Simulation summary

PET-OMAD-S (machine-learned potential) run on Ga₃PAs₂ (I4̄m2, No. 119) finished: cell volume per atom = 21.8 Å3/atom
LDA run on SnSTe (P2/m, No. 10) finished: cell volume per atom = 26.3 Å3/atom
HSE12s run on Sc₄PdAu₂Ga (R3̄m, No. 166) finished: cell volume per atom = 19.1 Å3/atom
r²SCAN+D3(BJ) run on V₂SnPt₂Se₁₀ (Cm, No. 8) finished: cell volume per atom = 21.9 Å3/atom